1. YMgRu (P-62m): r2SCAN bulk modulus 87 GPa
2. ordered Mg0.5Zn0.5S (Cm, no. 8): r2SCAN electron density of states mass 0.24 m_e, effective density of conduction states at 300 K 3e+18 per cm³, distance to the next conduction band 0.96 eV, hole mass 1.2 m_e, hole density of states mass 2.9 m_e, effective density of valence states at 300 K 1.2e+20 per cm³
3. ordered CdTe0.8S0.2 (R3m, no. 160): r2SCAN+rVV10 field gradient Vzz (S) -3.31 ×10²¹ V/m², field gradient's asymmetry (S) 0.00, quadrupole coupling size (S) 5.56 MHz, highest NQR line (S) 2.78 MHz
4. AlBa2LuSe5 (P-1, no. 2): r2SCAN+rVV10 volume 28.7 Å³/atom